Computed values

Compound  Space group  Method  Electron density-of-states effective mass [m0]  Effective density of states in the conduction band at room temperature [cm⁻³]  Energy difference between the first and second conduction bands [eV]  Hole eff. mass [m0]  Hole DOS mass mdh [m0]  Effective density of states in the valence band at room temperature [cm⁻³]
CsRb2At3  P-3m1  r2SCAN+rVV10  0.29  3.9e+18  1.23  2.3  3.8  1.8e+20